Computed values

With TASK, we obtain for hexagonal AlB2 in P6/mmm (remark: not checked against measurements) a Fermi surface area summed over both spins of 31.2 Å⁻², a mean Fermi velocity of 16.4 ×10⁵ m/s and a density of states at the Fermi level of 0.108 states/(eV atom).
Calculations on hexagonal C6Li in P6/mmm with DFT (PBEsol) (remark: not checked against measurements) yield a Fermi surface area summed over both spins of 24.2 Å⁻², a mean Fermi velocity of 8.54 ×10⁵ m/s and a density of states at the Fermi level of 0.160 states/(eV atom).
Calculations on C49 Si2Zr with LAK (remark: not checked against measurements) yield a Fermi surface area summed over both spins of 12.6 Å⁻², a mean Fermi velocity of 7.04 ×10⁵ m/s and a density of states at the Fermi level of 0.198 states/(eV atom).
Calculations on hexagonal CRe2 in P6_3/mmc with r2SCAN + SOC (remark: not checked against measurements) yield a Fermi surface area summed over both spins of 27.5 Å⁻², a mean Fermi velocity of 8.31 ×10⁵ m/s and a density of states at the Fermi level of 0.237 states/(eV atom).
With DFT (PBEsol), we obtain for tetragonal CaCo2Si2 in I4/mmm (remark: not checked against measurements) a Fermi surface area summed over both spins of 20.5 Å⁻², a mean Fermi velocity of 5.08 ×10⁵ m/s and a density of states at the Fermi level of 0.386 states/(eV atom).
Calculations on tetragonal Cu2ScSi2 in I4/mmm with DFT (PBEsol) (remark: not checked against measurements) yield a Fermi surface area summed over both spins of 17.2 Å⁻², a mean Fermi velocity of 7.30 ×10⁵ m/s and a density of states at the Fermi level of 0.221 states/(eV atom).
With hybrid DFT (HSE06), we obtain for orthorhombic CuS2 in Pnnm (remark: not checked against measurements) a Fermi surface area summed over both spins of 25.1 Å⁻², a mean Fermi velocity of 7.41 ×10⁵ m/s and a density of states at the Fermi level of 0.352 states/(eV atom).
With LAK, we obtain for tetragonal CuInPt2 in P4/mmm (remark: not checked against measurements) a Fermi surface area summed over both spins of 20.6 Å⁻², a mean Fermi velocity of 8.64 ×10⁵ m/s and a density of states at the Fermi level of 0.254 states/(eV atom).
With LAK, we obtain for hexagonal BNi4Y in P6/mmm (remark: not checked against measurements) a Fermi surface area summed over both spins of 19.3 Å⁻², a mean Fermi velocity of 4.33 ×10⁵ m/s and a density of states at the Fermi level of 0.363 states/(eV atom).
Calculations on tetragonal Ni2Si2Y in I4/mmm with DFT (PBEsol) (remark: not checked against measurements) yield a Fermi surface area summed over both spins of 30.5 Å⁻², a mean Fermi velocity of 5.16 ×10⁵ m/s and a density of states at the Fermi level of 0.675 states/(eV atom).
With hybrid DFT (HSE06), we obtain for orthorhombic RuSb in Pnma (remark: not checked against measurements; this method has a lower state, which isn't used) a Fermi surface area summed over both spins of 23.0 Å⁻², a mean Fermi velocity of 4.63 ×10⁵ m/s and a density of states at the Fermi level of 0.676 states/(eV atom).
With DFT (r2SCAN), we obtain for half-Heusler CuMgSn (remark: not checked against measurements) a Fermi surface area summed over both spins of 28.6 Å⁻², a mean Fermi velocity of 11.1 ×10⁵ m/s and a density of states at the Fermi level of 0.328 states/(eV atom).